Computed values

PBEsol+D3 run on ordered HgGe0.5Si0.5As2 (#1) finished: density of states N(E) averaged over approximately E_F ± 0.4 eV = 0.235 states/eV per atom
PBEsol run on Pd2InSn (Pmmm) finished: density of states N(E) averaged over approximately E_F ± 0.4 eV = 0.416 states/eV per atom
HSE06 run on Y3Ir3Sn (Cmcm) finished: density of states N(E) averaged over approximately E_F ± 0.4 eV = 0.499 states/eV per atom
SOGGA11 run on La2Co2PbGe3Si2 (#5) finished: density of states N(E) averaged over approximately E_F ± 0.4 eV = 0.401 states/eV per atom
LDA run on Zr2PtNiSi4 (#6) finished: density of states N(E) averaged over approximately E_F ± 0.4 eV = 0.519 states/eV per atom
SOGGA run on Y6Si2PTe3 (C2/m) finished: density of states N(E) averaged over approximately E_F ± 0.4 eV = 0.255 states/eV per atom
r2SCAN run on Nb12O29 (#12), (100)-plane biaxial strain: +1.6%, cell clamped out of plane finished: density of states N(E) averaged over approximately E_F ± 0.4 eV = 0.177 states/eV per atom, strain energy E_s = 8.922 meV atom⁻¹, average in-plane normal stress (+ tensile, − compressive) = 6.036 GPa
PBEsol run on TaNb2Ni2Al7 (#8), at 16 GPa finished: density of states N(E) averaged over approximately E_F ± 0.4 eV = 0.553 states/eV per atom
PBEsol run on Ti10Zn8InGa (I4/mmm) finished: density of states N(E) averaged over approximately E_F ± 0.4 eV = 0.964 states/eV per atom
PBEsol run on Ru6Al5Si (Cmmm) finished: density of states N(E) averaged over approximately E_F ± 0.4 eV = 0.658 states/eV per atom, polycrystalline shear modulus in the Voigt-Reuss-Hill approximation = 119.8 GPa, Hill Young's modulus E_H = 306.1 GPa, Poisson's ratio (Hill) = 0.278, longitudinal wave velocity of the polycrystalline aggregate = 6.892 km/s, polycrystalline transverse sound velocity = 3.822 km/s
PBEsol run on Ti3VAl2N2 (#156) finished: density of states N(E) averaged over approximately E_F ± 0.4 eV = 0.498 states/eV per atom
r2SCAN run on TaNb3Co4P4 (Pm), +4.5% shear strain between [100] and [001] (remark: doubtful: the average over energy may be far from the value at the Fermi level itself, and can even change the other way) finished: density of states N(E) averaged over approximately E_F ± 0.4 eV = 0.669 states/eV per atom
HSE06 run on Au7AgCuSn3 (#44), -1.2% strain applied along the [010] axis finished: density of states N(E) averaged over approximately E_F ± 0.4 eV = 0.273 states/eV per atom
r2SCAN-L run on NbMo3Se7Te (#156), (0001)-plane biaxial strain: -1% finished: density of states N(E) averaged over approximately E_F ± 0.4 eV = 0.292 states/eV per atom
PBEsol run on ScTiCu2Si2 (#11), constrained to the ZrScCu2Si2 lattice finished: density of states N(E) averaged over approximately E_F ± 0.4 eV = 0.549 states/eV per atom
r2SCAN run on Au6Ag5 (Immm), on the lattice of Au6Cu5 finished: density of states N(E) averaged over approximately E_F ± 0.4 eV = 0.248 states/eV per atom
r2SCAN run on Fe2TeS6 (#136) finished: density of states N(E) averaged over approximately E_F ± 0.4 eV = 0.430 states/eV per atom, spin polarization near E_F = 12.92 %, maximum atom-resolved spin moment = 2.767 Bohr magnetons
LDA run on Cu9Ni2Au (P4/mmm) finished: density of states N(E) averaged over approximately E_F ± 0.4 eV = 0.498 states/eV per atom
r2SCAN run on Sc3RhCo2 (I4/mmm) finished: density of states N(E) averaged over approximately E_F ± 0.4 eV = 0.445 states/eV per atom, spin polarization near E_F = 1.71 %, maximum atom-resolved spin moment = 1.231 Bohr magnetons
r2SCAN run on Sc2HfZr2Co2 (#1), -1% strain applied along the [100] axis finished: density of states N(E) averaged over approximately E_F ± 0.4 eV = 1.071 states/eV per atom, strain energy E_s = 0.520 meV atom⁻¹, uniaxial stress (+ tensile, − compressive) = -0.980 GPa
r2SCAN+SOC run on Nb6Cr5Ni (Immm), -2.4% uniaxial strain along [001] finished: density of states N(E) averaged over approximately E_F ± 0.4 eV = 0.901 states/eV per atom
HSE06 run on Ga6P2NSb3 (#156) finished: density of states N(E) averaged over approximately E_F ± 0.4 eV = 0.091 states/eV per atom
LDA+SOC run on Co2PtPd (#123), FM spin arrangement finished: density of states N(E) averaged over approximately E_F ± 0.4 eV = 1.310 states/eV per atom, maximum atom-resolved spin moment = 1.819 Bohr magnetons, largest single-atom μ_orb (magnitude) = 0.108 Bohr magnetons
PBEsol run on dicobalt nitride (Co2N) (#60) finished: density of states N(E) averaged over approximately E_F ± 0.4 eV = 0.977 states/eV per atom, energy relative to the Pnnm phase = 6.50 meV atom⁻¹